Formula, System, Theory, Remark, Result
clean TiN(100), "reaction Ru(EtCp)(dmpd) → Ru(dmpd)* + EtCp* (Ru(EtCp)(dmpd) = (2,4-dimethylpentadienyl)(ethylcyclopentadienyl)ruthenium) at a full inhibitor layer of butanethiol (bound by BuSH → C4H9S* + ½ H2; 5.6 per nm²), 1.78 nm² of surface per supercell", optB88-vdW//r²SCAN+rVV10, "not checked against measurements; a structure isn't fully relaxed; a surface atom is drawn up, over an unknown barrier; from a constrained structure, not a true saddle; its electronic state is in doubt; the inhibitors move aside, over an unknown barrier; the reference layer relaxed to a lower form", "transition-state energy relative to the separated reactants 7.19 eV; Ea from the adsorbed state 7.81 eV; transition-state destabilization by the inhibitor (positive if raised), inhibited minus uninhibited surface at their respective best sites 7.00 eV"
a-Al2O3 (7.2 OH/nm²), "reaction O-H* + Mo(NMe2)4 → O-Mo(NMe2)3* + HNMe2 (Mo(NMe2)4 = tetrakis(dimethylamido)molybdenum) at a full inhibitor layer of acetylacetone (enol) (bound by Hacac + OH* → C5H7O2* + H2O; 3.6 per nm²), less one molecule per cell,, 1.11 nm² of surface per supercell", HSE06-D3(BJ)//r²SCAN+rVV10, not checked against measurements; one patch of a glass that a learned potential made; the slab has a lower form, "transition-state energy relative to the separated reactants 1.38 eV; Ea from the adsorbed state 2.17 eV; transition-state destabilization by the inhibitor (positive if raised), inhibited minus uninhibited surface at their respective best sites 2.40 eV; ΔE, separated reactants → adsorbed products 0.81 eV; overall energy change of reaction from isolated reactants to isolated products 1.30 eV"